DFT results

Ir3Zn2Si (Cmmm) by r²SCAN => states at the Fermi level per eV per atom of its element (Ir 5d) 0.22, states at the Fermi level per eV per atom of its element (Zn 3d) 0.011, states at the Fermi level per eV per atom of its element (Si 3p) 0.089
Am5Ru2O12 (C2/m) by r²SCAN => states at the Fermi level per eV per atom of its element (Am 6d) 0.042, states at the Fermi level per eV per atom of its element (Am 5f) 1.31, states at the Fermi level per eV per atom of its element (Ru 4d) 0.57, states at the Fermi level per eV per atom of its element (O 2p) 0.15
orthorhombic MnPt₈ (#71) by r²SCAN => states at the Fermi level per eV per atom of its element (Mn 3d) 0.17, states at the Fermi level per eV per atom of its element (Pt 5d) 1.15
HfRhPdPt (Pmmm) by r²SCAN => states at the Fermi level per eV per atom of its element (Hf 5d) 0.19, states at the Fermi level per eV per atom of its element (Rh 4d) 1.29, states at the Fermi level per eV per atom of its element (Pd 4d) 0.79, states at the Fermi level per eV per atom of its element (Pt 5d) 0.78